trigonal S (space group P3121, #152) was studied in DFT (LDA), where its computed band gap equals 1.59 eV. In experiments on S (Fddd), the band gap is 2.65 eV (direct).
Within DFT-r2SCAN, beta-Si3N4 (space group P63/m) (started as P63) is found to have a computed band gap of 4.99 eV. Experimentally, Si3N4 (amorphous) has a band gap of 5.0 eV (298 K).
trigonal BaI2 (space group P-3m1, #164) was studied in PBE+D3, where its computed band gap equals 3.50 eV.
hexagonal HfSiO4 (space group P-6m2, #187) (under biaxial strain of +1% in the (10-10) plane) was studied in HSEsol, where its computed band gap equals 6.34 eV. Experimentally, unstrained HfSiO4 (amorphous) has a band gap of 6.0 eV.
tetragonal InAuSb2 (space group P-4m2, #115) (in the InGaSb2 lattice) was studied in HSE03, where its computed band gap equals 0.00 eV.
VSSe (space group P-6m2) (-1% biaxial strain in the (0001) plane) was studied in PBE+D3(BJ), where its computed band gap equals 0.00 eV.
triclinic TiGeSi2N4O2 (space group P1, #1) (under uniaxial strain of +2% in the [010] direction, other dimensions fixed) was studied in DFT-PBEsol, where its computed band gap equals 2.55 eV.
Within GW (G₀W₀@PBE), tetragonal LuAlN2 (space group P4/mmm, #123) (remark: doubtful) is found to have a computed band gap of 0.00 eV.